Calculated properties

| formula | space group | functional | net magnetic moment μ [μ_B/atom] |
|---|---|---|---|
| MnNiB2P2 | Pm | DFT (PBEsol) | 0.31 |